Simulation summary

| formula | symmetry | case | theory | remark | result |
|---|---|---|---|---|---|
| Zr4TaNb3N8 | No. 38 | - | optPBE-vdW | - | density of states within about 0.4 eV of the Fermi level 0.405 states/eV per atom |
| MgMn2O8 | No. 164 | sheet, 1-layer-thick film | HSE06+D3 | - | ionization energy 9.44 eV |
| Ti4GeN2 | Cmcm | - | r²SCAN+SOC | - | density of states within about 0.4 eV of the Fermi level 0.475 states/eV per atom |
| FeAu4 | - | (101) film, ≈8-Å-thick layer, film plane {551} in the underlying cubic frame, outermost Au exchanged for Cu | r²SCAN | - | computed band gap 0.00 eV |
| GeP | - | sheet | HSEsol | - | electron affinity 4.17 eV |
| Ti2TaGe6 | C222 | (001) surface, 20.2 Å film | rev-vdW-DF2 | doubtful: it includes the strain energy of another functional's geometry | surface energy 1.70 J/m2 |
| TiAu2 | No. 139 | Sc(Au), 1 of 18 replaced | PBEsol+DMFT | - | largest lasting moment of a d shell in the paramagnet 0.637 μB; largest instantaneous moment of a d shell 1.724 μB |
| Ba8SrPt4 | No. 2 | C(i)⁰, 26 atoms/cell | r²SCAN+D3(BJ)+SOC | - | density of states within about 0.4 eV of the Fermi level 0.638 states/eV per atom |